First-principles data

F at an interstitial site in amorphous In-Zn oxide (In:Zn = 5:1 at. ratio), fluoride site at q = -1, F–In bond lengths 2.12, 2.19 and 2.35 Å, E_F at the CBM, referenced to ½F2 | HSE06 (relaxed in HSE06) (remark: a learned potential made the glass; not checked against measurements; one site in one model) | E_f (q = -1) -3.17 eV
NH2NH adsorbed on Ir(111) precovered with 1.2 (MeCp) per nm², 1.61 nm² cell | optB88-vdW//rev-vdW-DF2 (remark: the same calculation in rev-vdW-DF2 missed its lab check on clean surfaces) | formation energy (reference species: NH3(g), H2(g)) 0.73 eV
SiBrN(CH3)2 bound to the Si-terminated (210) face of TiSi (unit cell with b < c < a) | r2SCAN+rVV10//rev-vdW-DF2 (remark: the same calculation in rev-vdW-DF2 missed its lab check) | formation energy, gas references CH4, NH3, SiH4, HBr and H2 -0.48 eV
substitutional F at the O site in amorphous In2O3, oxygen position formerly bound to four indium atoms at 2.06, 2.13, 2.21 and 2.44 Å, Fermi level at the bottom of the conduction band, relative to half a molecule each of F2 and O2 | DD-PBE0 (remark: a learned potential made the glass; not checked against measurements; one site in one model; the ion has left its site, so it's more like an interstitial near a neutral vacancy; includes a lasting rearrangement of the glass) | E_f (q = -1) 1.16 eV
adsorbed SiF3 on Si-terminated NbSi2(10-12) | optB88-vdW//rev-vdW-DF2 (remark: the same calculation in rev-vdW-DF2 missed its lab check) | formation energy E_f with respect to gaseous HF, SiH4 and H2 -4.58 eV
amorphous indium gallium oxide (In:Ga = 3:1) with self-trapped holes forming a peroxide defect of charge +2, on atoms within a few Å of an O site at the VBM, initially bonded to Ga (2.03 Å), In (2.08 Å) and In (2.08 Å), E_F at the CBM, relative to the pristine film | HISS (remark: a learned potential made the glass; not checked against measurements, and a related check on crystals missed; one site in one model) | E_f (q = +2) 3.15 eV
interstitially incorporated O2 molecule in underdense amorphous InGaZnO4 (density 4.75 g cm⁻³), void-adjacent site where it sits as triplet O2 in charge state 0, neither O bonded to a metal, E_F at the CBM, relative to O2 gas | HISS (remark: a learned potential made the glass; not checked against measurements, and a related check on crystals missed; without dispersion; one site in one model) | E_f (q = 0) -0.04 eV | E_f (q = -1) -1.39 eV | E_f (q = -2) -1.77 eV
Mo(cyclo[C(CHCH3)CHCHCHCH]) adsorbed at the (110) face of Mo | optB88-vdW//rev-vdW-DF2 (remark: the same calculation in rev-vdW-DF2 missed its lab check) | formation energy E_f with respect to solid molybdenum and gaseous CH4 and H2 5.86 eV
F_i in a-In-Ga-Zn-O (In:Ga:Zn = 4:1:1), fluoride site at q = -1, F–In bond lengths 2.16, 2.26 and 2.38 Å, E_F at the CBM, referenced to ½F2 | HSE06 (remark: a learned potential made the glass; not checked against measurements; one site in one model) | E_f (q = -1) -2.71 eV
CH2CCH on Ru/Si-terminated RuSi(110) (CsCl prototype) | rev-vdW-DF2 (remark: this method missed its lab check) | formation energy (reference species: CH4(g), H2(g)) 3.70 eV
SiClN(CH3)2 on Si-terminated tetragonal MoSi2(112) | rev-vdW-DF2 (remark: this method missed its lab check) | formation energy, gas references CH4, NH3, SiH4, HCl and H2 -0.53 eV
C_i near the SiO2/4H-SiC interface on the polar c-plane faces, 1.0 Å into the amorphous SiO2 from interface 1, the Si face, (0001), of 4H-SiC against SiO2, bonded to 1 H + 1 O + 1 Si at charge +2, bonded to 1 O + 3 Si at charge -2, Fermi level at the VBM of 4H-SiC, against graphite | r2SCAN (remark: one site in one model; the defect moves or rebonds away from this site; not checked against measurements) | E_f (q = +2) 3.39 eV | E_f (q = +1) 3.51 eV | E_f (q = 0) 3.04 eV